Relaxed structures from a DFT study of the ligand transfer O* + MoF6 → O-MoF5* + F*, which hands F to a top Ti atom (originally bonded to 5 O) on bare anatase TiO2(101)

They can include metastable forms and reference structures, such as a clean host or a free molecule. Learned potentials proposed many of the starting structures, and made any amorphous part.

A slab (F6MoO128Ti64), relaxed in r2SCAN+rVV10 with the first 48 atoms held:
199
Lattice="12.7285 0 0 -3.7716 12.1569 0 0 0 30" pbc="T T F"
O 11.499 0.903 6
O 6.255 2.423 6
O 1.01 3.942 6
O 8.494 5.462 6
O 3.249 6.982 6
O -1.995 8.501 6
O 5.488 10.021 6
O 0.244 11.54 6
O 8.688 0.63 6.66
O 3.443 2.15 6.66
O 10.927 3.67 6.66
O 5.682 5.189 6.66
O 0.438 6.709 6.66
O 7.922 8.229 6.66
O 2.677 9.748 6.66
O -2.568 11.268 6.66
Ti 2.732 0.33 6.878
Ti 10.216 1.849 6.878
Ti 4.971 3.369 6.878
Ti -0.273 4.889 6.878
Ti 7.211 6.408 6.878
Ti 1.966 7.928 6.878
Ti 9.45 9.448 6.878
Ti 4.205 10.967 6.878
Ti 12.449 0.203 7.408
O 1.151 1.494 7.402
Ti 7.205 1.722 7.408
O 8.635 3.014 7.402
Ti 1.96 3.242 7.408
O 3.39 4.533 7.402
Ti 9.444 4.762 7.408
O -1.854 6.053 7.402
Ti 4.199 6.281 7.408
O 5.63 7.573 7.402
Ti -1.045 7.801 7.408
O 0.385 9.092 7.402
Ti 6.439 9.32 7.408
O 7.869 10.612 7.402
Ti 1.194 10.84 7.408
O 2.624 12.132 7.402
O 10.98 1.286 8.378
O 5.735 2.806 8.378
O 0.491 4.326 8.378
O 7.974 5.845 8.378
O 2.73 7.365 8.378
O -2.515 8.884 8.378
O 4.969 10.404 8.378
O -0.276 11.924 8.378
O 2.303 2.992 9.446
O 4.539 6.029 9.449
O 6.777 9.069 9.45
O -3.708 12.111 9.448
O 7.554 1.464 9.456
O 9.788 4.507 9.45
O -0.699 7.548 9.45
O 1.543 10.585 9.468
Ti 11.389 0.99 10.321
Ti 6.13 2.509 10.303
Ti 0.897 4.029 10.32
Ti 8.378 5.547 10.322
Ti 3.131 7.07 10.319
Ti -2.106 8.589 10.321
Ti 5.365 10.1 10.32
Ti 0.162 11.601 10.315
O 4.706 1.222 10.382
O -0.549 2.747 10.378
O 6.938 4.26 10.381
O 1.69 5.787 10.378
O 9.177 7.304 10.38
O 3.932 8.823 10.389
O -1.307 10.343 10.381
O 6.168 11.864 10.376
O 2.372 0.596 10.921
O 9.858 2.111 10.943
O 4.615 3.629 10.919
O -0.633 5.153 10.938
O 6.851 6.671 10.921
O 1.609 8.191 10.944
O 9.092 9.713 10.917
Ti 8.445 0.81 10.992
Ti 3.179 2.327 10.985
Ti 10.669 3.862 10.992
Ti 5.423 5.378 10.988
Ti 0.178 6.901 10.994
Ti 7.67 8.421 10.983
O 3.851 11.23 10.953
Ti -2.814 11.463 10.983
Ti 2.431 9.928 11.073
O 12.232 0.357 11.844
O 6.999 1.874 11.845
O 1.749 3.398 11.84
O 9.232 4.916 11.843
O 3.987 6.442 11.844
O -1.255 7.959 11.844
O 6.223 9.484 11.848
O 0.983 10.999 11.86
O 3.52 2.096 12.947
O 5.754 5.135 12.944
O 7.994 8.179 12.938
O -2.496 11.209 12.943
O 8.777 0.563 13
O 11 3.606 12.962
O 0.519 6.655 12.961
O 2.761 9.69 13.003
Ti 7.295 1.648 13.736
Ti 12.585 0.125 13.804
Ti 2.089 3.157 13.803
Ti 9.563 4.669 13.811
Ti 4.311 6.199 13.8
Ti -0.913 7.712 13.812
Ti 6.534 9.219 13.796
Ti 1.373 10.714 13.82
O 5.91 0.337 13.873
O 0.647 1.866 13.856
O 8.139 3.37 13.867
O 2.888 4.903 13.862
O 10.384 6.413 13.863
O 5.129 7.941 13.897
O -0.096 9.453 13.877
O 7.357 10.99 13.889
O 5.811 2.745 14.402
O 0.569 4.267 14.415
O 8.05 5.786 14.39
O -2.43 8.827 14.404
O -0.199 11.869 14.398
O 11.068 1.223 14.472
Ti 4.361 1.445 14.475
Ti -0.871 2.992 14.49
Ti 6.607 4.505 14.47
Ti 1.366 6.025 14.495
O 2.811 7.299 14.457
Ti 8.864 7.544 14.451
O 5.064 10.341 14.505
Ti -1.613 10.588 14.458
Ti 5.884 12.077 14.523
Ti 3.64 9.031 14.706
O 2.962 2.5 15.337
O 5.191 5.528 15.33
O 7.444 8.579 15.318
O -3.031 11.636 15.328
O 8.163 1.01 15.375
O 10.431 4.018 15.355
O -0.049 7.067 15.353
O 2.19 10.136 15.398
O 4.767 1.154 16.42
O -0.459 2.73 16.431
O 7.018 4.229 16.41
O 1.73 5.711 16.435
O 9.224 7.24 16.393
O -1.233 10.303 16.406
O 3.96 8.762 16.528
O 6.203 11.884 16.565
Ti 8.441 0.821 17.185
O 4.091 3.998 17.346
O 6.305 7.041 17.348
Ti 7.681 8.279 17.317
O 8.55 10.129 17.304
O 1.881 0.983 17.358
Ti 3.321 2.273 17.382
O 9.348 2.486 17.437
Ti 10.775 3.803 17.395
Ti 5.497 5.303 17.357
O -1.163 5.542 17.387
Ti 0.275 6.822 17.397
O 1.086 8.562 17.409
Ti 2.566 9.812 17.423
Ti -2.664 11.438 17.355
O 3.377 11.606 17.483
Ti 5.511 0.587 17.932
Ti 0.288 2.16 17.936
Ti 7.749 3.689 17.931
Ti 2.497 5.164 17.942
Ti 9.977 6.724 17.916
Ti -0.479 9.737 17.913
Ti 7.161 11.128 17.949
O 6.26 9.464 18.028
O 12.325 0.345 18.114
O 7.036 1.854 18.089
O 9.285 4.889 18.143
O 4.013 6.348 18.129
O -1.216 7.923 18.132
O 1.031 10.954 18.138
O 1.831 3.336 18.177
Ti 4.791 8.14 18.365
O 8.672 7.67 18.746
O 4.254 1.571 18.799
O 11.732 3.107 18.801
O 6.445 4.607 18.78
O 1.212 6.112 18.807
O -1.781 10.697 18.77
O 3.391 9.167 18.899
O 9.394 0.199 19.051
F 5.451 7.767 19.961
F 7.324 10.968 19.98
Mo 5.899 12.149 20.79
F 10.898 1.352 20.939
F 4.679 10.79 20.949
F 8.419 1.138 21.451
F 6.688 11.431 22.291
